DFT results

Q: What does GGA-PBEsol give for intermetallic TiNbCo4 in R3m?
A: The formation energy from the elements is -0.27 eV atom⁻¹.